r2SCAN+rVV10 gives the etch step (*O)2SiF(OH) + HF(g) + H2O(g) → (*O)2SiF2 + H2O(g) + H2O(g) (HF replacing OH, with H2O as the proton's relay) on amorphous SiO2 surface with an OH density of 4.1 nm⁻² (bonded neighbors of one Si in the initial state: F (1.59 Å), O (1.59 Å), O (1.61 Å), O (1.63 Å), lateral cell area 1.45 nm²) (remark: one patch of a glass that a learned potential made; one site of one small amorphous model; the reference surface relaxed to a lower form; the saddle covers only part of the step; the surface is metastable, as it has a lower form) a Bader charge of the reacting Si atom at the transition state of 3.37 e and a Bader charge of the reacting F atom at the transition state of -0.83 e.
PBE0-D3(BJ) gives gaseous GeCl2(OH)2 a Ge-L bond length (L bound through Cl) of 2.129 Å, a Ge-L bond length (L bound through O) of 1.737 Å, an intrinsic atomic orbital charge on the central Ge of 1.39 e and a net Bader charge on the Ge center of 2.26 e.
HSE06 on r2SCAN geometries predicts that As substituting for N at the (111) coherent twin boundary in cubic BN [F-43m] (ortho-twin, in the 0 charge state) (remark: not checked against measurements) has a segregation energy at the site closest to the fault plane (negative = bound) of -0.167 eV.
r2SCAN+rVV10 gives a freestanding ZrO2 membrane with (001) faces and 6 cation layers, derived from the polar oIII polymorph (Pca2_1) (spontaneous polarization along c, positive termination gains 1 Cl⁻ and negative termination gains 1 H⁺, both per 27 Å²) (remark: not checked against measurements) an average metal–oxygen bond distance for O bonded to 4 cations at the positively poled surface of 2.20 Å and a mean net Bader charge of O coordinated to 4 metal atoms at the positive polar face of -1.36 e.
RPBE on r2SCAN+rVV10 geometries predicts that single Cr atom on S-deficient freestanding monolayer 1T-TiS2, with a closest pair of S atoms removed from the top and bottom surfaces (remark: not checked against measurements; the empty opening is metastable; assumes that the spin changes freely; a lower state that displaces an atom of the sheet isn't counted; a site away from the opening is lower) has a through-sheet diffusion barrier from the deepest site of 1.26 eV.
rev-vdW-DF2 gives W(cyclo[CCHCHCHCHCH]) adsorbed on Si-terminated tetragonal WSi2(112) a nearest-neighbour W_ads–Si_surf distance of 2.55 Å, a shortest tungsten-tungsten bond from adsorbate to surface of 3.21 Å, a nearest-neighbour C_ads–Si_surf distance of 1.91 Å, a longest W–C bond in the adsorbed species of 2.36 Å and a longest C-C bond length in the adsorbate of 1.45 Å.
LAK gives hexagonal La2B3Br [P-6m2] (DFT-r2SCAN optimised crystal structure) a (ρ₀λ)_a, constant mean free path of 42.0 ×10⁻¹⁶ Ω m², a (ρ₀λ)_c, constant mean free path of 45.0 ×10⁻¹⁶ Ω m² and a ρλ product (constant mean free path, from the direction-averaged conductivity) of 42.9 ×10⁻¹⁶ Ω m².
PBE0-D3(BJ) on r2SCAN+rVV10 geometries gives the reaction Si-C + H2S → Si-SH + H-C of one molecule with one Si-C bond in hydrogenated amorphous silicon carbon nitride (SiCN:H) with 39 at.% H (model composition Si36N22C28H54) (attack on Si bonded to 2 N and 2 C, cleaving one typical 1.84 Å bond to C that carries 2 H and 2 Si, at 106°, 113° and 114° to that bond) (remark: barely checked against measurements; the glass is a bond-switching model; probably about 0.2 eV too low, to judge by coupled cluster on molecules) a transition-state energy relative to the gas-phase molecule and pristine glass of 1.91 eV and an energy barrier relative to the most stable pre-reaction complex at the bond of 1.34 eV.